transition-state theory on r²SCAN+rVV10 run on amorphous Al2O3 with 7.2 OH per nm², reaction O-H* + MoOCl4 → O-MoOCl3* + HCl, 1.11 nm² cell, gas at 10 Pa (remark: this method missed its lab check on sticking probabilities; includes a surface proton's move; one patch of a glass that a learned potential made; other bonds change too; the slab has a lower form) finished: log10 of the net turnover frequency in s⁻¹ at 150 °C, neglecting competing reactions = 4.2, log10 of the net turnover frequency in s⁻¹ at 250 °C, neglecting competing reactions = 4.2, log10 of the net turnover frequency in s⁻¹ at 350 °C, neglecting competing reactions = 4.1, log10 of the net turnover frequency in s⁻¹ at 450 °C, neglecting competing reactions = 4.1
transition-state theory on HSE06-D3(BJ)//r²SCAN+rVV10 run on amorphous SiO2 with 4.1 OH per 100 Å² of surface, reaction [C4H9O3P]H* + Hf(NMe2)4 → [C4H9O3P]Hf(NMe2)3* + HNMe2 (Hf(NMe2)4 = tetrakis(dimethylamido)hafnium) at a full inhibitor layer of butylphosphonic acid (bound by BuPO3H2 + OH* → PC4H10O3* + H2O; 3.4 per nm²), A = 1.45 nm², P = 10 Pa (remark: not checked against measurements; a chelated product may be lower; from a constrained structure, not a true saddle; one patch of a glass that a learned potential made; the slab has a lower form; the top may be a constrained point on the way into the layer; with estimated vibrations) finished: log10 of the net turnover frequency in s⁻¹ at 150 °C, neglecting competing reactions = -1.8, log10 of the net turnover frequency in s⁻¹ at 250 °C, neglecting competing reactions = -2.4, log10 of the net turnover frequency in s⁻¹ at 350 °C, neglecting competing reactions = -2.8
transition-state theory on optB88-vdW//r²SCAN+rVV10 run on bare W(110), reaction [C5H7O2]* + HfCl4 → Cl* + [C5H7O2]HfCl3* at a full inhibitor layer of acetylacetone (enol) (bound by Hacac → C5H7O2* + ½ H2; 2.7 per nm²), 1.48 nm² cell, gas at 10 Pa (remark: not checked against measurements; a higher saddle may lie on the way; an unconfirmed saddle; the product can fall back, so it assumes a further step that takes 1 s; with estimated vibrations) finished: log10 of the net turnover frequency in s⁻¹ at 150 °C, neglecting competing reactions = -14.4, log10 of the net turnover frequency in s⁻¹ at 250 °C, neglecting competing reactions = -14.4, log10 of the net turnover frequency in s⁻¹ at 350 °C, neglecting competing reactions = -14.3
transition-state theory on rev-vdW-DF2//r²SCAN+rVV10 run on Ta(110) (clean surface), reaction aniline → NHPh* + H* (by N-H scission), A = 1.23 nm², P = 10 Pa (remark: this method missed its lab check on sticking probabilities; with estimated vibrations) finished: log10 of the net turnover frequency in s⁻¹ at 150 °C, neglecting competing reactions = 4.4, log10 of the net turnover frequency in s⁻¹ at 250 °C, neglecting competing reactions = 4.4, log10 of the net turnover frequency in s⁻¹ at 350 °C, neglecting competing reactions = 4.3, log10 of the net turnover frequency in s⁻¹ at 450 °C, neglecting competing reactions = 4.3
transition-state theory on rev-vdW-DF2//r²SCAN+rVV10 run on amorphous MoO3 with 4.1 OH per nm² (a model of molybdenum's native oxide), reaction [C2H3O2]* + Ru(tmm)(CO)3 → [C2H3O2]Ru(tmm)(CO)2* + CO (Ru(tmm)(CO)3 = tricarbonyl(trimethylenemethane)ruthenium) at a full inhibitor layer of acetic acid (bound by AcOH + OH* → C2H3O2* + H2O; 4.1 per nm²), less one molecule per cell,, 1.46 nm² cell, gas at 10 Pa (remark: not checked against measurements; a structure isn't fully relaxed; an unconfirmed saddle; one patch of a glass that a learned potential made; the reference layer relaxed to a lower form; with estimated vibrations) finished: log10 of the net turnover frequency in s⁻¹ at 150 °C, neglecting competing reactions = -17.0, log10 of the net turnover frequency in s⁻¹ at 250 °C, neglecting competing reactions = -13.9, log10 of the net turnover frequency in s⁻¹ at 350 °C, neglecting competing reactions = -11.7
transition-state theory on optB88-vdW//r²SCAN+rVV10 run on aminated m-HfO2(001) slab carrying bridge-bonded NH2 (3.8 nm⁻²) and bridge-bonded OH (3.8 nm⁻²), reaction NH2* + BuSH → SBu* + NH3 (BuSH = butanethiol), A = 1.06 nm², P = 10 Pa (remark: r2SCAN+rVV10 missed its lab check on sticking probabilities; the slab has a lower form) finished: log10 of the net turnover frequency in s⁻¹ at 150 °C, neglecting competing reactions = 2.8, log10 of the net turnover frequency in s⁻¹ at 250 °C, neglecting competing reactions = 2.1, log10 of the net turnover frequency in s⁻¹ at 350 °C, neglecting competing reactions = 1.6, log10 of the net turnover frequency in s⁻¹ at 450 °C, neglecting competing reactions = 1.3
transition-state theory on r²SCAN+rVV10 run on Ru(0001) (clean surface), reaction SiMe3Cl → C3H8ClSi* + H* (by C-H scission; SiMe3Cl = chlorotrimethylsilane), A = 1.01 nm², P = 10 Pa (remark: this method missed its lab check on sticking probabilities; assumes that the H is carried off) finished: log10 of the net turnover frequency in s⁻¹ at 150 °C, neglecting competing reactions = 4.4, log10 of the net turnover frequency in s⁻¹ at 250 °C, neglecting competing reactions = 4.1, log10 of the net turnover frequency in s⁻¹ at 350 °C, neglecting competing reactions = 3.7, log10 of the net turnover frequency in s⁻¹ at 450 °C, neglecting competing reactions = 3.4
transition-state theory on optB88-vdW//r²SCAN+rVV10 run on bare Cu(111), reaction HfCp(NMe2)3 → C11H22HfN3* + H* (by C-H scission; HfCp(NMe2)3 = (cyclopentadienyl)tris(dimethylamido)hafnium) at a full inhibitor layer of 1-octanethiol (bound by OctSH → C8H17S* + ½ H2; 6.1 per nm²), 1.48 nm² cell, gas at 10 Pa (remark: not checked against measurements; a structure isn't fully relaxed; a surface atom is drawn up, over an unknown barrier; from a constrained structure, not a true saddle; its electronic state is in doubt; the final products' energy is unknown; with estimated vibrations) finished: log10 of the net turnover frequency in s⁻¹ at 150 °C, neglecting competing reactions = -46.2, log10 of the net turnover frequency in s⁻¹ at 250 °C, neglecting competing reactions = -37.9, log10 of the net turnover frequency in s⁻¹ at 350 °C, neglecting competing reactions = -32.2